{"formula": "trigonal S5 Te3 V2 W2", "sg": "No. 156", "xc": "r2SCAN+D3(BJ)", "mean density of states in a window of roughly ±0.4 eV centred on E_F [states/eV per atom]": 0.271, "electron spin polarization in an energy window around E_F [%]": -7.33, "largest on-site spin moment [Bohr magnetons]": 1.109}
{"formula": "monoclinic Cu2 La1 Mg1 Si2", "sg": "No. 12", "case": "Ag incorporated on the Cu sublattice, site fraction 1/8", "xc": "DFT-HSE06", "mean density of states in a window of roughly ±0.4 eV centred on E_F [states/eV per atom]": 0.298}
{"formula": "monoclinic Ge1 Mo5 Nb6", "sg": "No. 12", "xc": "r2SCAN+SOC", "mean density of states in a window of roughly ±0.4 eV centred on E_F [states/eV per atom]": 0.589}
{"formula": "tetragonal Mo6 Nb1 Ta1", "sg": "No. 123", "case": "W incorporated on the Nb sublattice, site fraction 1/4", "xc": "vdW-DF-cx", "mean density of states in a window of roughly ±0.4 eV centred on E_F [states/eV per atom]": 0.509}
{"formula": "tetragonal I1 Pd1 Te1", "sg": "No. 131", "case": "Co incorporated on the Pd sublattice, site fraction 1/8", "xc": "DFT-PBEsol", "mean density of states in a window of roughly ±0.4 eV centred on E_F [states/eV per atom]": 0.346}
{"formula": "tetragonal Al1 Co1 Ir1 Ta1", "sg": "No. 99", "case": "Hf incorporated on the Ta sublattice, site fraction 1/8", "xc": "optB88-vdW", "mean density of states in a window of roughly ±0.4 eV centred on E_F [states/eV per atom]": 0.641}
{"formula": "cubic Ca1 Pd7", "sg": "No. 225", "case": "Co incorporated on the Pd sublattice (next to 12 Pd), site fraction 1/28", "xc": "HISS", "mean density of states in a window of roughly ±0.4 eV centred on E_F [states/eV per atom]": 0.264, "largest on-site spin moment [Bohr magnetons]": 2.681}
{"formula": "hexagonal As1 C6 P2 Se3 Zr12", "sg": "No. 189", "xc": "BEEF-vdW", "mean density of states in a window of roughly ±0.4 eV centred on E_F [states/eV per atom]": 0.379}
{"formula": "monoclinic Mn1 Si1 Sn5 V2", "sg": "No. 5", "xc": "DFT-PBEsol", "mean density of states in a window of roughly ±0.4 eV centred on E_F [states/eV per atom]": 0.611, "electron spin polarization in an energy window around E_F [%]": -16.80, "largest on-site spin moment [Bohr magnetons]": 2.368}
{"formula": "tetragonal Cu1 Hf1 Sc1", "sg": "No. 107", "case": "neutral interstitial Hf, 27-atom simulation cell", "xc": "DFT-HSE06", "mean density of states in a window of roughly ±0.4 eV centred on E_F [states/eV per atom]": 0.732}
{"formula": "tetragonal C1 Fe1 Y2 Zn1", "sg": "No. 123", "xc": "WC", "mean density of states in a window of roughly ±0.4 eV centred on E_F [states/eV per atom]": 0.507}
{"formula": "triclinic Ga1 Mg1", "sg": "No. 2", "xc": "DFT-HSE06", "mean density of states in a window of roughly ±0.4 eV centred on E_F [states/eV per atom]": 0.269}
{"formula": "hexagonal Au1 Cu3", "sg": "No. 194", "case": "neutral Cu vacancy, 24-atom simulation cell", "xc": "DFT-HSE06", "mean density of states in a window of roughly ±0.4 eV centred on E_F [states/eV per atom]": 0.232}
{"formula": "trigonal Ca1 Cu2 Ge2 Y1", "sg": "No. 164", "xc": "DFT-PBEsol", "mean density of states in a window of roughly ±0.4 eV centred on E_F [states/eV per atom]": 0.499}
{"formula": "rhombohedral Ag1 Co7 Ta4", "sg": "No. 166", "case": "neutral Ta vacancy (next to 3 Ag, 9 Co and 4 Ta), 36-atom simulation cell", "xc": "DFT-r2SCAN", "mean density of states in a window of roughly ±0.4 eV centred on E_F [states/eV per atom]": 1.026, "electron spin polarization in an energy window around E_F [%]": -6.59, "largest on-site spin moment [Bohr magnetons]": 1.701}
{"formula": "orthorhombic Cu1 Sr1", "sg": "No. 62", "case": "Hf incorporated on the Sr sublattice (7-fold site), site fraction 1/16", "xc": "DFT-PBEsol", "mean density of states in a window of roughly ±0.4 eV centred on E_F [states/eV per atom]": 0.607}
{"formula": "cubic Ba4 O12 Pb3 Sc1", "sg": "No. 229", "case": "As incorporated on the Pb sublattice, site fraction 1/6", "xc": "DFT-r2SCAN", "mean density of states in a window of roughly ±0.4 eV centred on E_F [states/eV per atom]": 0.505}
{"formula": "hexagonal Mo1 Se8 Ta1 W2", "sg": "No. 187", "case": "neutral Se vacancy (site 1 of 4), 36-atom simulation cell", "xc": "DFT-r2SCAN", "mean density of states in a window of roughly ±0.4 eV centred on E_F [states/eV per atom]": 0.250}
{"formula": "rhombohedral N5 Ti2 V1 Zr2", "sg": "No. 166", "case": "Hf incorporated on the Zr sublattice, site fraction 1/8", "xc": "DFT-r2SCAN", "remark": "doubtful: the cells may differ in a second way, such as a distortion that only some of them made, so their differences needn't come from the stated change", "mean density of states in a window of roughly ±0.4 eV centred on E_F [states/eV per atom]": 0.441}
{"formula": "MgPt2In", "sg": "P4/mmm", "case": "Ag substituting for Pt, 1 in 16", "xc": "HSE12s", "mean density of states in a window of roughly ±0.4 eV centred on E_F [states/eV per atom]": 0.283}
{"formula": "TaRu2Pt", "sg": "P4/mmm", "case": "neutral Ta-on-Ru antisite, 32-atom cell", "xc": "DFT-r2SCAN", "mean density of states in a window of roughly ±0.4 eV centred on E_F [states/eV per atom]": 0.683}
{"formula": "monoclinic Hf1 In4 Mg3", "sg": "No. 12", "case": "Sn incorporated on the In sublattice, site fraction 1/16", "xc": "N12", "mean density of states in a window of roughly ±0.4 eV centred on E_F [states/eV per atom]": 0.475}
{"formula": "orthorhombic Ga3 Rh4 Sc1", "sg": "No. 47", "case": "neutral Sc-on-Rh antisite defect (next to 6 Ga, 6 Rh and 2 Sc), 32-atom simulation cell", "xc": "DFT-r2SCAN", "mean density of states in a window of roughly ±0.4 eV centred on E_F [states/eV per atom]": 0.352}
{"formula": "monoclinic Ge1 Ir1 Ni7 Si7", "sg": "No. 6", "case": "Au incorporated on the Ni sublattice (site 7 of 7), site fraction 1/14", "xc": "r2SCAN+rVV10", "mean density of states in a window of roughly ±0.4 eV centred on E_F [states/eV per atom]": 0.265}
{"formula": "trigonal Cu8 Pd1 Sc3", "sg": "No. 156", "xc": "DFT-PBEsol", "mean density of states in a window of roughly ±0.4 eV centred on E_F [states/eV per atom]": 0.611}
{"formula": "rhombohedral Al7 Nb6", "sg": "No. 166", "case": "Hg incorporated on the Al sublattice (6-fold site), site fraction 1/28", "xc": "DFT-r2SCAN", "mean density of states in a window of roughly ±0.4 eV centred on E_F [states/eV per atom]": 0.551}
{"formula": "tetragonal Ag1 Au4", "sg": "No. 139", "case": "neutral interstitial Ag, 25-atom simulation cell", "xc": "DFT-HSE06", "mean density of states in a window of roughly ±0.4 eV centred on E_F [states/eV per atom]": 0.214}
{"formula": "orthorhombic Fe3 Ni3 Pt2", "sg": "No. 47", "xc": "DFT-r2SCAN", "mean density of states in a window of roughly ±0.4 eV centred on E_F [states/eV per atom]": 0.578, "electron spin polarization in an energy window around E_F [%]": -54.03, "largest on-site spin moment [Bohr magnetons]": 3.318}
{"formula": "rhombohedral Ag2 Ba3", "sg": "No. 148", "xc": "DFT-r2SCAN", "mean density of states in a window of roughly ±0.4 eV centred on E_F [states/eV per atom]": 0.991}
{"formula": "monoclinic W2N3 (ditungsten trinitride)", "sg": "No. 8", "xc": "MS0", "remark": "doubtful: the average over energy may be far from the value at the Fermi level itself, and can even change the other way", "mean density of states in a window of roughly ±0.4 eV centred on E_F [states/eV per atom]": 0.087}
{"formula": "tetragonal Ca2 Ga1 In5", "sg": "No. 139", "case": "Sn incorporated on the In sublattice (next to 4 Ca, 2 Ga and 6 In), site fraction 1/20", "xc": "DFT-r2SCAN", "mean density of states in a window of roughly ±0.4 eV centred on E_F [states/eV per atom]": 0.455}
{"formula": "TiIrCuAl6", "sg": "P4mm", "xc": "DFT-r2SCAN", "mean density of states in a window of roughly ±0.4 eV centred on E_F [states/eV per atom]": 0.402}